Simulation summary

Formula; Space group; Functional; Computed direct band gap [eV]; measured
SbAsTe2I2; Cm; HSE; 1.40; -
metatelluric acid (H2TeO4); Pc; r²SCAN+rVV10; 2.63; -
CaIn2AsP; P-3m1; HSE; 0.95; -
BaSnS2; P21/c; HSE; 2.56; band gap = 2.4 eV (monoclinic)